DFT results

With r²SCAN, we obtain for a neutral Te interstitial in Cd3Hg2ZnTe6 (space group Pm) (24-atom cell) (remark: doubtful: the cell, or its vacuum, may be too small for this result) a max. displacement of host atoms of 1.527 Å. With r²SCAN, we obtain for the orthorhombic BaCa2Sn(001) surface (space group Cmcm) (4.5 Å slab) a density of states within about 0.2 eV of the Fermi energy of 0.979 states/eV per atom. Calculations on tetragonal Lu2Cu2In (space group P4/mbm) with GGA-PBEsol yield an atomic volume of 19.2 A^3/atom. With HSE06, we obtain for Au_{Ir} (site 2 of 3) in orthorhombic MgLa2Ir4Si3 (space group C222) (site fraction 1/12) a density of states within about 0.4 eV of the Fermi energy of 0.447 states/eV per atom. Calculations on KNiAu3C6N6 (space group P312) with r²SCAN yield a theoretical largest energy gap near the Fermi level of 2.238 eV and a theoretical energy gap between occupied and unoccupied states of 2.238 eV. Calculations on a (11-20) film of MgLa2HfO6 (~11 Å thick) with HSE06 yield an electron affinity of 1.54 eV. Calculations on Pd_{Cu} in rhombohedral KNa2Cu3P2 (space group R-3m) (site fraction 1/12) with LDA (remark: doubtful: it includes the strain energy of another functional's geometry) yield a substitution energy E_sub of -0.16 eV. With HSE12s, we obtain for the triclinic Ti2Ta4Nb(010) surface (space group P-1) (6.1 Å slab) (remark: doubtful: it includes the strain energy of another functional's geometry) a γ_surf of 2.65 J/m². With r²SCAN, we obtain for Ga substituting for Cd in Pb3CdS2Te2 (space group Pm) (1 in 4) a substitution energy E_sub of 0.72 eV. Calculations on neutral Va_{Nb} (site 3 of 3) in trigonal Nb3V2CN4 (space group P3m1) (40-atom simulation cell, with respect to the elemental phases) with PET-MAD-S 1.6 (machine-learned potential) yield a formation energy E_f of 4.13 eV. Calculations on Zn_{Ga} (next to 1 Au and 2 Ga) in monoclinic Sc3Au2Ga4 (space group C2/m) (site fraction 1/16) with GGA-PBEsol yield a substitution energy E_sub of 0.24 eV. Calculations on the orthorhombic HfAu4Ga(100) surface (space group Cmmm) (7.3 Å slab) with r²SCAN yield a γ_surf of 1.05 J/m².